Formula; Symmetry; Case; Functional; Remark; Result
gas-phase reaction TiCpBr3 → TiCpBr2 + Br; -; -; ωB97M-V//PBE0-D3(BJ); unsure, as CCSD(T) disagrees; "bond strength as the dissociation enthalpy at T = 298 K 252.4 kJ mol⁻¹; ΔGr at 298 K and 1 bar 212 kJ mol⁻¹; ΔGr at 500 K and 1 bar 184 kJ mol⁻¹; ΔGr at 700 K and 1 bar 156 kJ mol⁻¹"
reaction ring-C6* → chain-C6* on Si-terminated IrSi(011) (axes b < a < c); -; chain-C6: a chain of bare carbon atoms, ring-C6: a ring of bare carbon atoms; r2SCAN+rVV10//rev-vdW-DF2; the same calculation in rev-vdW-DF2 missed its lab check; activation energy from the adsorbed reactant 0.92 eV
orthorhombic HfO2; Pca21; Hf-site W (W_Hf), in its lowest form at each charge; hybrid DFT (HSE06); "the supercell may bias an open shell's anisotropy; it may have changed its form; not checked against measurements"; strain-induced shift in formation energy under +2% in-plane biaxial strain on (001), q = +1, EF = E_VBM 68 meV
bare (10-10) face of hexagonal wurtzite ZnO; -; reaction ZnCl2* + NMe3(g) → ZnCl2(NMe3)* at a top Zn atom (originally bonded to 3 O), 1.34 nm² cell; RPBE//r2SCAN+rVV10; "not checked against measurements; a state may be metastable"; ΔE_rxn for the ligand-uptake step -0.47 eV